Calculated properties

r²SCAN ΔSCF on r²SCAN+rVV10 geometries gives a C atom (in C5H5Co; bonded to H, 2 C and Co; one of 5 alike) of the adsorbed product of the step Si-H* + CoCp2 → Si-Co(C5H5)* + CpH on 2×1-reconstructed Si(100) slab with both atoms of every dimer singly H-terminated (adsorbed at an areal density of 0.85/nm²) (remark: not checked against measurements; the product may have lower forms) a C 1s binding-energy shift excluding final-state relaxation, relative to C coordinated to 4 H in gaseous CH4 of 1.92 eV.

ωB97M-V//ωB97X-D3(BJ) predicts that gaseous BMe(NHMe) (name: methyl(methylamido)boron) (remark: not checked against measurements) has an electron affinity E(optimized neutral) − E(optimized anion) of 0.08 eV.

r²SCAN on HSE06 geometries predicts that N on O's site next to interstitial H in monoclinic ZrO2 (space group P21/c) (charge -1, spin 1/2, on the O site with 3 Zr at a mean 2.09 Å, about C1 symmetry, nucleus: Zr with 7 O at 2.05 to 2.30 Å, 5.77 Å from the atom with the most spin) (remark: this charge is never the stable one) has a Voronoi atomic spin population ρ of 0.013 electrons.

r2SCAN meta-GGA gives amorphous indium gallium oxide with In:Ga = 3:1 (remark: a learned potential made the glass; not checked against measurements) a mean m*_e (electron effective mass) of 0.209 mₑ.

optB88-vdW//rev-vdW-DF2 gives adsorbed CH3N on the Mo–Si-terminated t-MoSi2(110) surface (t = tetragonal) (remark: the same calculation in rev-vdW-DF2 missed its lab check) a formation energy referenced to gas-phase CH4, NH3 and H2 of -0.18 eV.

B3LYP-D4/C-PCM predicts that the second transition state for Si–O bond cleavage by aqueous F⁻ in the SiO2 cluster model Si(OH)F2-OSiH3 (3 further explicit waters, etchant at 1 mol/L, associative path; at this point: Si-O forms) has an interatomic distance r(Si-O) for the bond to the departing group of 1.668 angstrom, an imaginary-mode frequency ν_i (magnitude) of 69 1/cm, a length of the forming Si–O bond of 2.787 angstrom and a forming bond–leaving group bond angle of 174 degrees.

optB86b-vdW on r²SCAN geometries predicts that substitutional silver (Ag_Mo) in cubic Mo (molybdenum) (space group Im-3m, no. 229) (remark: not checked against measurements) has an impurity formation energy of Ag with μ_Ag = E_bulk(Ag) of 1.83 eV.

r2SCAN meta-GGA predicts that Ir on W's site at the top of the slip by 1/2[1-11] on (110) in W (space group Im-3m) (remark: not checked against measurements) has an E_seg at the site nearest the fault plane, negative for binding of -1.091 eV and a change in fault energy per 1% of sites, estimated for a dilute random solid solution of -67.6 mJ/m².

HSE06 on r²SCAN geometries gives an O atom (bonded to 2 In and 2 Ga at 1.89 to 2.24 Å) in a-InGaO (In:Ga = 1:2) (quenched structure 1, no defects) (remark: such values missed their lab check; a learned potential made the glass) a C_Q(¹⁷O) of 3.18 MHz.

r2SCAN meta-GGA gives a Zn atom (bonded to 4 O; to 5 O without the defect; 2.26 Å from the defect) at interstitial H (charge +1; as a hydroxyl; nearest metals Zn at 2.3 Å, Zn at 2.5 Å, In at 2.5 Å, In at 2.7 Å and In at 2.9 Å) in amorphous phase of In-Ga-Zn-O with 5:1:6 cation stoichiometry (remark: such values missed their lab check; a learned potential made the glass; the sign means little, as η is near 1) a nuclear quadrupole coupling constant C_Q of ⁶⁷Zn of -13.7 MHz and an EFG asymmetry parameter η of 0.93.

LAK + Boltzmann transport gives CsCl-type ScAl(110) roughened by a half-monolayer strip of its own atoms between two straight steps (about 14.3 Å between adjacent steps, 96 Å² simulation cell area) (remark: the same calculation in r2SCAN missed its lab check on pure metals; the bare face reconstructs in a wider cell) a surface diffuseness 1 − p (0 = fully specular) of 0.379, a Δρ·d per surface, thick-film limit, averaged over current directions of 14.57 μΩ cm nm, a per-surface coefficient of the 1/thickness term in thick-film resistivity along [001], parallel to the step edges of 3.97 μΩ cm nm and a (ρ − ρ_bulk)·t per surface of a thick film (current along [1-10], ⊥ steps) of 24.91 μΩ cm nm.

ωB97M-V//ωB97X-D3(BJ) gives the gas-phase dissociation ZrCpCl3⁺ → ZrCl3 + Cp⁺ (remark: not checked against measurements) a fragmentation energy at 0 K of 3.23 eV.

r²SCAN+rVV10 gives brookite TiO2(100) (Pbca, free-standing slab, 6 cation layers) (orientation given for a 9.2 × 5.4 × 5.1 Å bulk cell, each surface carrying 4 adsorbed H2O per 28 Å²) (remark: not checked against measurements; these methods wrongly put other TiO2 phases below rutile) a formation energy from bulk rutile (P42/mnm) and free H2O molecules at 0 K of -317.1 meV per cation and an excess energy of the underlying bulk polymorph over bulk rutile (P42/mnm) of -15.8 meV per cation.

B3LYP-D4/C-PCM gives the first transition state in the aqueous cleavage of the Si-O bond of Si(OSiH3)2(NH2)-OSiH3 (a cluster model of silicon oxynitride) by H3PO4 (3 further explicit waters, etchant at 1 mol/L, associative path; at this point: Si-O forms and H transfer) an interatomic distance r(Si-O) for the bond to the departing group of 1.616 angstrom, an imaginary-mode frequency ν_i (magnitude) of 73 1/cm, a length of the forming Si–O bond of 2.202 angstrom and a forming bond–leaving group bond angle of 85 degrees.

rev-vdW-DF2 predicts that substrate-free 1L 2H-MoS2 with one Ru adatom (remark: such values missed their lab check) has an E(+/0) - E_VBM of 0.35 eV, a donor ionization energy (+/0) of 1.37 eV, an ε(+1/0) − E_vac of -5.81 eV, an acceptor ionization energy (0/-) of 1.40 eV, an E_CBM - E(0/-) of 0.33 eV and an ε(0/-1) − E_vac of -4.76 eV.

r2SCAN meta-GGA predicts that a Ga atom (bonded to 4 O at 1.80 to 1.89 Å) in amorphous InGaZnO4 (cooled at 3 K/ps) (defect-free, quenched sample 2) (remark: such values missed their lab check; a learned potential made the glass) has a C_Q(⁷¹Ga) of 19.1 MHz and an EFG asymmetry parameter η of 0.64.

DFT-LDA predicts that Al-doped rutile TiO2 with 2 Al replacing Ti and 1 O vacancy per 16 formula units (most stable of the arrangements considered, (110) epilayer, 50% of the pseudomorphic strain on SnO2, symmetry Cm, ideal rutile lattice directions, a no longer than b) (remark: the same calculation in PBEsol on the r2SCAN+rVV10 structure missed its lab check; the rutile cell can't hold a distortion that may lower it; for one orientation of the dopants) has an a-axis high-frequency permittivity ε_∞ of 6.24, an ε^∞_bb of 6.24 and an optical-frequency dielectric constant for E ∥ c of 7.12.

ωB97X-D3(BJ) gives gaseous MnOBr⁻ (sextet, anion of: bromooxomanganese) a harm. freq. (mode 1/4, ascending) of 108 1/cm, a harm. freq. (mode 2/4, ascending) of 110 1/cm, a harm. freq. (mode 3/4, ascending) of 231 1/cm and a harm. freq. (mode 4/4, ascending) of 830 1/cm.

rev-vdW-DF2 gives CH3N(CH2)NH2* → CH3NCH2* + NH2* on the Mo/N-terminated β-Mo2N(001) surface a N–N separation in the transition state of the bond undergoing scission of 1.84 angstrom, a ν‡ (magnitude of the imaginary frequency, fixed slab) of 498 1/cm, a net Bader charge on the adsorbate in the activated complex of -0.59 e and a change in forward activation energy on including zero-point energy of -0.10 eV.

CCSD(T)//ωB97X-D3(BJ) gives the gas-phase DEA reaction CoOCl2 + e⁻ → CoCl2 + O⁻ (remark: not checked against measurements; some of this molecule's thresholds have a large triples correction) a thermodynamic threshold (T = 0 K) of 0.61 eV.

PBEsol + Landauer transport gives the C54 TiSi2 (011) twin boundary with Mo substituting for Si (3.53 solute atoms nm⁻², cell setting with a shortest and c longest) (remark: the same calculation in r2SCAN missed its lab check on pure metals' clean boundaries; may not be converged) an increase in resistance-area product over the clean boundary of 0.885 fΩ m², an area-specific resistance of 1.67 fΩ m², a mean electron reflection probability of 50.5 % and a Landauer conductance per unit area of 0.3025 ×10¹⁵ S/m².

r²SCAN+rVV10 gives single Fe atom on suspended single-layer 1H-WSe2 with one V_Se in the top face (adsorbed from below) (remark: this method missed its lab check) an out-of-plane position relative to the sheet center plane of -3.04 angstrom.

DFT (PBEsol) predicts that Mg on Ga's site in alpha-Ga2O3 (space group R-3c) (charge -1) has a smallest eigenvalue of the on-site force-constant matrix of Mg of 10.7 eV/Å², a middle eigenvalue of the on-site force-constant matrix of Mg of 13.3 eV/Å² and an on-site force constant of Mg along the stiffest direction of 13.3 eV/Å².

LAK ΔSCF on r²SCAN geometries gives an In atom (with a share of the trapped electrons; neighbours O at 2.11, 2.15 and 2.20 Å; nearest metal Ga at 2.62 Å; 1.71 Å from the defect) at an O vacancy (charge 0; the missing O was bonded to 2 In and 1 Ga; nearest metals Ga at 1.5 Å, In at 1.7 Å, In at 2.7 Å, Ga at 3.1 Å and Ga at 3.2 Å) in amorphous In-Ga oxide (In:Ga = 1:1) (remark: not checked against measurements; a learned potential made the glass) a ΔBE(In 3d) relative to the In mean in the defect-free film of -0.01 eV.